1. tetragonal strontium titanium tin oxide (Sr3Ti2SnO9) [P4/mmm, no. 123], +3% biaxial strain in the (001) plane: GGA-PBE (remark: doubtful) mh* (harmonic average over directions) 1.264 mₑ
2. ScAgTe2 [R3m]: mBJ mh* (harmonic average over directions) 0.302 mₑ
3. SnTi3O8 [P-4]: BLYP (remark: doubtful) mh* (harmonic average over directions) 2.748 mₑ
4. AlBN2 [P3m1]: GGA-PBEsol mh* (harmonic average over directions) 0.833 mₑ
5. trigonal copper indium scandium oxide (Cu2InScO4) [P-3m1, no. 164], +0.75% biaxial strain in the (11-20) plane: GGA-PBE (remark: doubtful) mh* (harmonic average over directions) 2.626 mₑ
6. tetragonal lithium zinc tin sulfide (Li2ZnSnS4) [I-4, no. 82]: r²SCAN mh* (harmonic average over directions) 0.593 mₑ
7. monoclinic ordered In0.625Ga0.375Se0.625S0.375 [Pm, no. 6]: r2SCAN+rVV10 mh* (harmonic average over directions) 0.301 mₑ
8. orthorhombic silver copper oxide (AgCuO) [Cmme, no. 67]: LDA (remark: doubtful: the gap is so narrow that the bands may be inverted) mh* (harmonic average over directions) 0.218 mₑ
9. monoclinic Zr2Si2SO7 [Cm, no. 8]: GGA-PBE (remark: doubtful) mh* (harmonic average over directions) 1.700 mₑ
10. Pb4S2SeTe [R3m]: GGA-PBE (remark: doubtful) mh* (harmonic average over directions) 0.146 mₑ
11. CsRbSnBr2Cl4 [I-4m2]: GLLB-SC (remark: doubtful) mh* (harmonic average over directions) 1.859 mₑ
12. monoclinic sodium cobalt tin oxide (Na2CoSnO4) [C2/m, no. 12], +2% biaxial strain in the (001) plane, other dimensions held: r²SCAN (remark: doubtful) mh* (harmonic average over directions) 7.460 mₑ